[PBE] Al1 B3 N2 P2, two-dimensional (2D) nanosheet, +1.5% biaxial strain in its plane (remark: doubtful): conduction band minimum below the vacuum level = 3.6 eV
[r2SCAN] Al2 H8 Mg1, two-dimensional (2D) nanosheet: conduction band minimum below the vacuum level = 2.8 eV
[rSCAN] S3 Se1 Sn2, two-dimensional (2D) nanosheet (remark: doubtful): conduction band minimum below the vacuum level = 5.2 eV
[LDA] S1 Sb8 Se6 Te5, two-dimensional (2D) nanosheet, +1% biaxial strain in its plane (remark: doubtful): conduction band minimum below the vacuum level = 4.3 eV
[PBE0@PBE] Pd1 Pt1 S4, two-dimensional (2D) nanosheet, +1.5% biaxial strain in its plane: conduction band minimum below the vacuum level = 4.8 eV
[HSE06@PBE] Ga6TeSe2S3, sheet, -1.6% uniaxial strain along a shortest lattice vector (remark: doubtful): conduction band minimum below the vacuum level = 3.7 eV
[PBE+D3(BJ)] Sb2 Se1 Te2, two-dimensional (2D) nanosheet (remark: doubtful): conduction band minimum below the vacuum level = 4.0 eV
[PBEsol] Br1 P1 Zn2, two-dimensional (2D) nanosheet (remark: doubtful): conduction band minimum below the vacuum level = 4.0 eV
[PW91] As1 Sc1 Se2 Te1, two-dimensional (2D) nanosheet, on the lattice of ScSbSe2Te (remark: doubtful): conduction band minimum below the vacuum level = 4.7 eV
[PBE] Se1 Te3 W2, two-dimensional (2D) nanosheet, +1.5% uniaxial strain in its plane, at right angles to a shortest lattice vector (remark: doubtful): conduction band minimum below the vacuum level = 3.6 eV
[PBE] Ge1 Se1, two-dimensional (2D) nanosheet: conduction band minimum below the vacuum level = 3.4 eV
[PBEsol] SnBiInTe4, sheet, +1.5% biaxial strain in its plane (remark: doubtful): conduction band minimum below the vacuum level = 4.6 eV
[PBE] Mo1 Te2, two-dimensional (2D) nanosheet: conduction band minimum below the vacuum level = 3.8 eV
[LDA] InBr, sheet: conduction band minimum below the vacuum level = 2.7 eV
[PBE] Cl3 Cr1, two-dimensional (2D) nanosheet, on the lattice of CrBr3: conduction band minimum below the vacuum level = 5.5 eV
[SCAN] Br1 Ge2 P1, two-dimensional (2D) nanosheet: conduction band minimum below the vacuum level = 4.4 eV
[PBEsol] S2 Se4 Zr3, two-dimensional (2D) nanosheet, on the lattice of Sn3S2Se4 (remark: doubtful): conduction band minimum below the vacuum level = 5.1 eV
[PBEsol] As2 S3, two-dimensional (2D) nanosheet, +2% uniaxial strain in its plane, at right angles to a shortest lattice vector, other dimensions held: conduction band minimum below the vacuum level = 3.5 eV
[r2SCAN+rVV10] Mg2SnBr6, sheet, +0.8% biaxial strain in its plane: conduction band minimum below the vacuum level = 3.2 eV
[PBEsol] Bi2 Sb4 Se3 Te6, two-dimensional (2D) nanosheet, +4% biaxial strain in its plane: conduction band minimum below the vacuum level = 5.1 eV
[RPBE] S4 Sn1 Zr1, two-dimensional (2D) nanosheet, on the lattice of TiSnS4: conduction band minimum below the vacuum level = 6.1 eV
[SCAN] CdNi2Cl6, sheet: conduction band minimum below the vacuum level = 4.7 eV
[r2SCAN] Br1 Cd1 I1, two-dimensional (2D) nanosheet, -0.8% biaxial strain in its plane (remark: doubtful): conduction band minimum below the vacuum level = 3.7 eV
[LDA] In1 S1, two-dimensional (2D) nanosheet: conduction band minimum below the vacuum level = 4.7 eV
[r2SCAN] Ga1 In3 S1 Se3, two-dimensional (2D) nanosheet, +1.2% biaxial strain in its plane (remark: doubtful): conduction band minimum below the vacuum level = 4.1 eV
[PBEsol] Bi1 Sb1 Se3, two-dimensional (2D) nanosheet, +1.5% biaxial strain in its plane: conduction band minimum below the vacuum level = 5.3 eV
[PBEsol] SiP, sheet, -2% biaxial strain in its plane: conduction band minimum below the vacuum level = 3.9 eV
[vdW-DF-C09] I1 O3, two-dimensional (2D) nanosheet: conduction band minimum below the vacuum level = 6.8 eV
[HSEsol] I1 Tl1, two-dimensional (2D) nanosheet: conduction band minimum below the vacuum level = 2.4 eV
[r2SCAN] Mo1 Se1 Te1, two-dimensional (2D) nanosheet, +1% biaxial strain in its plane (remark: doubtful): conduction band minimum below the vacuum level = 4.3 eV
[PW91] Ge1 S1 Se1 Sn1, two-dimensional (2D) nanosheet (remark: doubtful: the k-points may have missed a band edge, or a crossing of bands): conduction band minimum below the vacuum level = 3.7 eV
[HSE06@PBE] Cl1 In1, two-dimensional (2D) nanosheet: conduction band minimum below the vacuum level = 2.3 eV